We ran rev-vdW-DF2 on the reaction TaCp(NH)(CO)2* → TaCp(NH)(CO)* + CO* on N-terminated ε-TaN(10-11) (remark: this method missed its lab check) and found that its barrier height from the adsorbed reactant to the transition state is 0.37 eV.
We ran optB88-vdW//rev-vdW-DF2 on CHNH_ads → CNH_ads + H_ads on aluminum-terminated theta-phase CuAl2(001) (remark: the same calculation in rev-vdW-DF2 missed its lab check) and found that its barrier height from the adsorbed reactant to the transition state is 1.54 eV.
When CH3C(C)OH* → CH3CC* + OH* on Ru(0001) is calculated with rev-vdW-DF2 (remark: this method missed its lab check), the barrier height from the adsorbed reactant to the transition state is 0.60 eV.
We ran r2SCAN+rVV10//rev-vdW-DF2 on *SiF2CH3 → *SiFCH3 + *F over Mo(110) (remark: the same calculation in rev-vdW-DF2 missed its lab check) and found that its barrier height from the adsorbed reactant to the transition state is 0.57 eV.